Ti6PbTe [Pm-3], (312) surface by r2SCAN+rVV10 → specific surface energy 1.74 J/m^2
ordered Cd0.75Zn0.25SnAs2(210) surface [#81] by r2SCAN+rVV10 → specific surface energy 0.81 J/m^2
strontium calcium lead selenide (Sr2CaPbSe4) [#123], (201) face by r2SCAN+rVV10 → specific surface energy 0.65 J/m^2
Heusler Ru2TaAl(110) surface by r²SCAN → specific surface energy 2.97 J/m^2
sodium platinum rhodium oxide (NaPtRhO4) [#74], (121) face by r²SCAN (remark: may be polar) → specific surface energy 1.46 J/m^2
titanium tantalum carbide (Ti10Ta5C12) [#157], (2-1-14) face by r²SCAN → specific surface energy 2.29 J/m^2
strontium tungsten oxide (Sr3WO6) [#14], (110) face by r²SCAN → specific surface energy 0.99 J/m^2
LiSiSe(0001) surface [#164] by r2SCAN+rVV10 → specific surface energy 0.25 J/m^2
cubic GaP(311) surface by r²SCAN (remark: may be polar) → specific surface energy 1.14 J/m^2 [experiment: GaP (F-43m): surface energy 2.6 J/m² (single crystal, (100) face, indentation bend fracture)]
BaLaPd2O4 [P4/mmm], (001) surface by r²SCAN → specific surface energy 0.82 J/m^2
W5B4C3(20-21) surface [#187] by r²SCAN → specific surface energy 3.75 J/m^2
AgCdSCl(100) surface [#123] by r²SCAN (remark: perhaps lowered by a distortion) → specific surface energy 0.26 J/m^2
lutetium nickel carbide (LuNiC2) [#38], (111) face, no spin by r²SCAN → specific surface energy 1.61 J/m^2
lanthanum germanide (La4Ge3) [#220], (100) face by r²SCAN → specific surface energy 1.01 J/m^2
Fe-Pd compound Fe2Pd [#71], (110) face by r²SCAN → specific surface energy 1.90 J/m^2
calcium telluride (CaTe2) [#58], (111) face by r²SCAN → specific surface energy 0.38 J/m^2
Li-La-Mg compound LiLaMg2 [#225], (210) face by r²SCAN → specific surface energy 0.80 J/m^2
silver zinc tin sulfide (Ag2ZnSnS4) [#121], (001) face by r2SCAN+rVV10 → specific surface energy 0.51 J/m^2
SnSb4As3(0001) surface [#160] by r²SCAN → specific surface energy 0.12 J/m^2
ScAs [P63/mmc], (10-10) surface by r²SCAN → specific surface energy 0.72 J/m^2
vanadium molybdenum silicide (V2MoSi) [#131], (211) face by r²SCAN → specific surface energy 2.82 J/m^2
CaCo2Zn2 [I4/mmm], (101) surface by r²SCAN → specific surface energy 1.01 J/m^2
scandium bromide (ScBr3) [#167], (01-15) face by r2SCAN+rVV10 → specific surface energy 0.38 J/m^2
LiGe2Br5(11-4) surface [#8] by r2SCAN+rVV10 → specific surface energy 0.20 J/m^2
lanthanum aluminum nitride (LaAlN2) [#33], (100) face by r²SCAN → specific surface energy 1.20 J/m^2
zinc hafnium nitride (ZnHfN2) [#156], (10-11) face by r²SCAN (remark: may be polar) → specific surface energy 1.71 J/m^2
KNa5(O2)3(031) surface [#38] by r²SCAN → specific surface energy 0.55 J/m^2
titanium niobium oxide (TiNb3O6) [#182], (0001) face by r²SCAN (remark: may be polar) → specific surface energy 1.81 J/m^2
BiIrSe [P213], (100) surface by r²SCAN → specific surface energy 0.97 J/m^2
ordered W0.5Mo0.5O3(100) surface [#2] by r2SCAN+U (remark: perhaps lowered by a distortion) → specific surface energy 0.52 J/m^2
Au-Hg compound Au3Hg [#51], (013) face by r²SCAN → specific surface energy 0.54 J/m^2
yttrium magnesium aluminum carbide (YMg4Al7C8) [#156], (0001) face by r²SCAN (remark: may be polar) → specific surface energy 1.64 J/m^2